a-InGaZnO4 (cooling rate 270 K/ps), O atom (bonded to 2 In and 1 Ga; 3.07 Å from the defect) at an O vacancy holding two H (charge 0; as two H on metals; the missing O was bonded to 2 In and 1 Ga; nearest metals Ga at 1.8 Å, In at 2.3 Å, Zn at 2.8 Å, In at 2.9 Å and Zn at 3.5 Å) by r²SCAN (remark: such values missed their lab check; a learned potential made the glass; includes a lasting rearrangement of the glass) → quadrupole coupling C_Q of ¹⁷O 5.72 MHz, field-gradient asymmetry η 0.24
vapor-phase conversion of Zn(C2H5)2 to Zn(CH3N(CH3)NH)(C2H5) by protonolysis with (CH3)2NNH2 (byproduct C2H6) by ωB97M-V//ωB97X-D3(BJ) → reaction enthalpy at 298 K -50.3 kJ/mol, Gibbs energy of reaction at 100 °C and 1 bar -43.5 kJ/mol, Gibbs energy of reaction at 200 °C and 1 bar -41.1 kJ/mol, Gibbs energy of reaction at 300 °C and 1 bar -38.6 kJ/mol, Gibbs energy of reaction at 400 °C and 1 bar -36.1 kJ/mol